formula  symmetry  case  method  V/N [Å^3/atom]
Sc3Ni2Zn  P4/mmm  +2.4% biaxial strain in the (100) plane  PET-OMat-S (machine-learned potential)  17.2
ClCsHRb  R3m  -0.8% (0001) biaxial strain  HSE06  35.1